Task: estimate the rev-vdW-DF2 result for the reaction Ti(N(CH3)2)3* → Ti(N(CH3)2)2* + N(CH3)2* on Si/Ti-terminated C54-TiSi2(131) (axes a < b < c).
Answer: Ti-N distance in the transition state (breaking bond) 2.89 Å, magnitude of the transition state's imaginary frequency (rigid slab) 48 cm-1, net Bader charge on the adsorbate in the transition state -0.49 e and zero-point correction to the forward barrier 0.00 eV